DFT results

* Y₂TbO₄Cl (space group P4/mmm, tetragonal): DFT (PBE) calculated bandgap 0.0 eV
* Ga₃Se₂S, sheet: HSE06@PBE calculated bandgap 2.8 eV